Calculated properties

r2SCAN gives Y3Al2Ge4 (space group P-1) a λ_dip (reflectance) of 420 nm and a reflectance at the local minimum of the reflection spectrum of 51 %.
r2SCAN gives Ag3Mn3TiS8 (space group R-3m) an average Bader charge of Ag of 0.55 e, an average Bader charge of Mn of 1.33 e, an average Bader charge of Ti of 1.89 e and an average Bader charge of S of -0.94 e.
r2SCAN+U+rVV10 predicts that NaTl3VCl6 (space group R-3m) has an EFG tensor eigenvalue Vzz for Na of -0.45 ×10²¹ V/m², an electric field gradient asymmetry η at the sodium nucleus of 0.00, an unsigned quadrupole coupling constant (QCC) of Na of 1.12 MHz, a position of the highest-frequency peak in the sodium NQR spectrum of 0.562 MHz, an EFG tensor eigenvalue Vzz for Tl of -12.0 ×10²¹ V/m² and an electric field gradient asymmetry η at the thallium nucleus of 0.42.
r2SCAN shifted to the HSE06 gap predicts that CsLi2BS3 (space group Pnma) has a n(0) of 1.91, a high-frequency dielectric constant of 3.64, an index of refraction at 589 nm of 1.96, a long-wavelength birefringence of 0.114, an optical birefringence at 589 nm of 0.134 and an Abbe number Vd of 22.
r2SCAN predicts that HgTl (space group Pm-3m) (remark: metallic, and in good metals electrons carry most of the heat) has a K/G of 26.5, a P-wave velocity VP of 1.65 km/s, a shear sound velocity of 0.31 km/s, an average sound velocity of 0.36 km/s, a θ_Debye of 35 K and a κL,min of 0.14 W/m·K.
r2SCAN gives Sc2Mg2PtCuZn2 (space group P-4m2) an average Bader charge of Sc of 1.51 e, an average Bader charge of Mg of 1.56 e, an average Bader charge of Pt of -2.39 e, an average Bader charge of Cu of -1.56 e and an average Bader charge of Zn of -1.10 e.
r2SCAN gives Y3TaO7 (space group P1) an electron effective mass of 6.80 m_e.
r2SCAN predicts that MoIr2Pt (space group Ama2) has a n(Mo 4d) per atom summed over filled states of 5.1, a centroid of the occupied Mo 4d PDOS (EF = 0) of -3.78 eV, a n(Ir 5d) per atom summed over filled states of 7.8, a centroid of the occupied Ir 5d PDOS (EF = 0) of -4.00 eV, a n(Pt 5d) per atom summed over filled states of 8.8 and a centroid of the occupied Pt 5d PDOS (EF = 0) of -4.66 eV.
r2SCAN+U+rVV10 predicts that Cs2MnI4 (space group P21/m) has an n-type DOS effective mass of 8.0 m_e, a CB effective density of states at 300 K of 5.7e+20 cm^-3, a ΔE to next CB (same spin) of 0.00 eV, a hole effective mass mh* of 1.5 m_e, a m*_DOS,h of 3.0 m_e and an effective valence band density of states (300 K) of 1.3e+20 cm^-3.
r2SCAN predicts that BaPtTeO6 (space group P312) has a conduction-band effective mass parallel to the ab plane of 1.4 m_e and a me* along c of 8.7 m_e.
r2SCAN gives LaYRhCu (space group Amm2) a real part of the dielectric function at 633 nm of -2.0 and an absorptive part ε2 of the complex permittivity for 633 nm light of 18.
r2SCAN+U predicts that LiCuMnCl4 (space group Imma) has a cell volume per atom of 19.9 Å³ per atom.
r2SCAN gives TaRhAu2 (space group Pmma) an interband contribution to ε2 at 0.5 eV of 54, an interband contribution to ε2 at 0.75 eV of 42, an interband contribution to ε2 at 1 eV of 37, an interband contribution to ε2 at 1.25 eV of 38, an interband contribution to ε2 at 1.5 eV of 30 and an interband contribution to ε2 at 2 eV of 21.
r2SCAN+rVV10 predicts that Rb3Sm2YTe6 (space group C2/m) (remark: 4f levels left out) has a calculated Eg^dir of 2.13 eV.
r2SCAN predicts that FePt12Al3 (space group P4/mmm) has a largest sphere-integrated spin magnetisation of 3.62 μB.
HSE06 predicts that Ca2ZnF6 (space group P21/c) has a calculated Eg^dir of 8.00 eV and a calculated energy gap including spin-orbit interaction of 7.95 eV.